DFT results

- amorphous In-Zn mixed oxide with a molar In-to-Zn ratio of 1:5, O atom (bonded to 2 In and 2 Zn; 3.07 Å from the defect) at an O vacancy (charge 0; the missing O was bonded to 4 Zn; nearest metals Zn at 1.7 Å, Zn at 1.7 Å, Zn at 1.8 Å, Zn at 2.4 Å and Zn at 3.2 Å): r²SCAN (remark: such values missed their lab check; a learned potential made the glass) quadrupole coupling C_Q of ¹⁷O -1.86 MHz, field-gradient asymmetry η 0.82
- non-crystalline In–Ga–Zn oxide with [In]:[Ga]:[Zn] = 3:2:1, O atom (bonded to 1 In, 1 Ga and 1 Zn; 2.88 Å from the defect) at interstitial H (charge +1; as a hydroxyl; nearest metals Ga at 2.5 Å, In at 2.7 Å, Zn at 2.8 Å, Ga at 3.1 Å and In at 3.1 Å): LAK on r2SCAN geometries (remark: such values missed their lab check; a learned potential made the glass; includes a lasting rearrangement of the glass) quadrupole coupling C_Q of ¹⁷O 4.25 MHz